{"formula": "α-cristobalite SiO2(101) with 4.9 Q³ silanols/nm²", "case": "C atom (in C12H14Y; bonded to H, 2 C and Y; one of 8 alike) of the adsorbed product of the step O-H* + Y(MeCp)3 → O-Y(MeCp)2* + MeCpH, coverage 0.61 × 10¹⁴ cm⁻²", "xc": "r2SCAN ΔSCF on r2SCAN+rVV10 geometries", "remark": "its lab check passed, but had no case like this; the product may have lower forms", "C 1s binding energy (referenced to the vacuum level of the adsorbate-free surface, calibrated to one measured line) [eV]": 289.16}